DFT results

Q: What does HSE06 hybrid DFT give for the (010) surface of GdNbO4 in C2/c (5.5 Å film)?
A: The electron affinity is 2.48 eV.

Q: What does GGA-PBEsol give for the (010) facet of monoclinic InBNP in Cm, #8 (d$_{slab}$ = 6.0 Å)?
A: The electron affinity is 4.04 eV.

Task: estimate the HSE06 hybrid DFT result for the (110) facet of orthorhombic In$_{2}$PAs in Pca2$_{1}$, #29 (d$_{slab}$ = 10.3 Å).
Answer: electron affinity 4.31 eV

Task: estimate the EV93 result for the (001) facet of monoclinic potassium scandium titanium oxide (KScTi$_{2}$O$_{6}$) in C2/c, #15 (d$_{slab}$ = 11.7 Å).
Answer: electron affinity 2.19 eV

Q: What does HSE06+D3(BJ) give for a nanosheet of trigonal TeAsCl in P3m1, #156 (2L) (remark: doubtful)?
A: The electron affinity is 3.36 eV.

Q: What does r2SCAN+D4 give for the (100) facet of monoclinic Ag$_{2}$InGaSe$_{2}$Te$_{2}$ in C2, #5 (d$_{slab}$ = 12.5 Å)?
A: The electron affinity is 4.97 eV.

Q: What does HISS give for the (11-20) facet of trigonal barium magnesium bismuth hydride (BaMgBiH) in P3m1, #156 (d$_{slab}$ = 9.6 Å)?
A: The electron affinity is 2.40 eV.

Q: What does r2SCAN+D4 give for the (100) facet of orthorhombic potassium difluoroiodate (KIO$_{2}$F$_{2}$) in Pca2$_{1}$, #29 (d$_{slab}$ = 12.4 Å)?
A: The electron affinity is 1.82 eV.